Crystal	System	Functional	Remark	¹⁷O quadrupole coupling constant (C_Q) [MHz]
amorphous InGaZnO4 quenched at 3 K/ps	O atom (bonded to 1 In, 1 Ga and 2 Zn; to 1 In and 3 Zn without the defect; 2.73 Å from the defect) at interstitial H (charge -1; as H on metal; nearest metals Zn at 1.6 Å, Zn at 1.8 Å, Ga at 3.0 Å, Zn at 3.4 Å and Zn at 3.4 Å)	HSE06 on r²SCAN geometries	such values missed their lab check; a learned potential made the glass; usually not the lowest form at this charge; includes a lasting rearrangement of the glass; the sign means little, as η is near 1	-2.38